W4STe7 (space group Cm), Sb substituting for Te (site 2 of 7), 1 in 14 by r2SCAN+rVV10 → energy of substitution 1.18 eV
Sc4Rh2Ga (space group R-3m), Zn substituting for Ga, 1 in 4 by HSE06 hybrid DFT → DOS within ~0.4 eV of EF 0.454 states/eV per atom
černýite (Cu₂CdSnS₄), platinum substituting for cadmium, 1 out of 4 by PET-OMat-S (machine-learned potential) → energy of substitution 1.79 eV
Sc₂CuAgO₄ (space group C2/m, #12) by DFT (PBEsol) → ΔHf -2.37 eV atom⁻¹
Fe₂Pt₂PdNi (space group Cm, #8) by HSE06 hybrid DFT → DOS within ~0.2 eV of EF 0.270 states/eV per atom, spin polarization P close to the Fermi level -32.09 %, maximum local spin moment 3.639 μB
BaSrZn₂ (space group R3m, #160) by HSE06 hybrid DFT → DOS within ~0.4 eV of EF 0.824 states/eV per atom
RhPdNiAl (space group F4̄3m, #216), zinc substituting for nickel, 1 out of 8 by HSE06 hybrid DFT (remark: doubtful: the run may have ended in a false, metastable or unconverged electronic or spin state) → DOS within ~0.4 eV of EF 0.251 states/eV per atom, spin polarization P close to the Fermi level -38.05 %, net spin magnetic moment per cell 7.646 μB, maximum local spin moment 1.181 μB
purple plague (AuAl₂) (space group Fm3̄m, #225), lead substituting for gold, 1 out of 16 by r2SCAN meta-GGA (remark: doubtful) → energy of substitution 2.26 eV
Na₂LaTlI₆ (space group R3, #146), neutral vacant iodine site (site 2 of 2), pure-element reservoirs, 30-atom supercell by r2SCAN meta-GGA → defect formation enthalpy ΔHf 3.38 eV
MgTa₂Se₃S (space group Pmn2₁, #31) by r2SCAN meta-GGA → harmonic mean of the directional hole effective masses 0.594 m0, Voigt–Reuss–Hill shear modulus 53.33 GPa, E_Hill 132.4 GPa, MgTa₂S₄–MgTa₂Se₄ mixing energy (Pnnm endmembers as reference) 7.933 meV per atom, Hill-averaged Poisson ratio 0.242, longitudinal sound velocity vl (polycrystalline) 4.478 km s⁻¹
CdSn₄Te₅ (space group I4/m, #87) by HSE06 hybrid DFT (remark: doubtful: it includes the strain energy of another functional's geometry) → ΔHf -0.29 eV atom⁻¹
PbCdSnS3 (space group P3m1), (11-20) surface, 6.0 Å film by HSE06 hybrid DFT → average nearest-neighbour interatomic distance 2.536 angstrom, slab thickness between the outermost nuclei 4.425 angstrom, shortest interatomic distance 2.374 angstrom
LaRu₄B₄ (space group P4₂/n, #86) by DFT (PBEsol) → DOS within ~0.4 eV of EF 0.526 states/eV per atom
Ni₂PtAuBi₆ (space group Pm, #6) by r2SCAN meta-GGA → mean bond length at the Au site for 7-fold coordination 3.028 angstrom, mean bond length at the Pt site for 7-fold coordination 2.902 angstrom
Ti4TaFe5 (space group P4/mmm) by SevenNet-0 (machine-learned potential) → ΔHf -0.43 eV atom⁻¹
Ba₂NiCu (space group R3m, #160), (112̄0)-oriented surface, d_slab = 8.6 Å by HISS → workfunction 2.40 eV